DFT results

Q: What does r²SCAN+U fit to orders give for BaCrF<sub>4</sub> in R-3, #148 (transition: Curie)?
A: The paramagnetic Curie temperature θ<sub>p</sub> by total-energy mapping of magnetic orders is 84 K, the spin-wave bandwidth (total-energy mapping method) is 21 meV and the spin-wave stiffness constant from a fit to the energies of magnetic configurations is 34 meV Å².

Task: estimate the r²SCAN result for Rb2NaAuO2 in I4/mmm.
Answer: density ρ 4.98 g/cm3 and E<sub>coh</sub> 3.01 eV atom⁻¹

Task: estimate the r²SCAN result for LiPd<sub>2</sub>ScTe<sub>2</sub> in P-4m2, #115.
Answer: density ρ 6.80 g/cm3 and E<sub>coh</sub> 4.05 eV atom⁻¹

Task: estimate the r²SCAN+U result for NiMnFe2O6 in R3.
Answer: computed direct band gap 2.04 eV

Q: What does r²SCAN+rVV10 give for RbOH·2H2O in I4mm?
A: The formation energy from the elements is -1.2 eV atom⁻¹.
In the lab, RbOH(H2O)2 (phase not stated) shows a formation enthalpy of -250.8 kcal/mol (298 K).

Q: What does an optimally tuned hybrid (PBE-based, with a spin-orbit correction) give for GaSe in P-6m2?
A: The computed difference between the minimum direct gap and the fundamental gap with the optimally tuned hybrid functional is 0.00 eV.

Task: estimate the r²SCAN+rVV10 result for Au<sub>2</sub>HgS<sub>2</sub> in C2/c, #15.
Answer: formation energy from the elements -0.1 eV atom⁻¹

Task: estimate the optB86b-vdW result for LiHCl2 in P-421m.
Answer: total magnetic moment per atom 0.0 μ_B/atom

Task: estimate the r²SCAN result for Fe<sub>2</sub>NaSe<sub>2</sub> in C2/m, #12.
Answer: density ρ 4.91 g/cm3, E<sub>coh</sub> 3.67 eV atom⁻¹ and DOS(E<sub>F</sub>) 0.168 per eV per atom

Q: What does r²SCAN+U give for Ca<sub>2</sub>LaMn<sub>2</sub>O<sub>7</sub> in I4mm, #107?
A: The cell volume per atom is 12 A^3/atom.

Task: estimate the r²SCAN result for Ti3Mn3BP2 in P-62m.
Answer: density ρ 5.79 g/cm3, energy above the lowest-energy combination of other phases 20 meV atom⁻¹, E<sub>coh</sub> 4.97 eV atom⁻¹ and DOS(E<sub>F</sub>) 0.49 per eV per atom

Q: What does r²SCAN+rVV10 give for CdFe2S4 in I-4?
A: The computed direct band gap is 1.26 eV.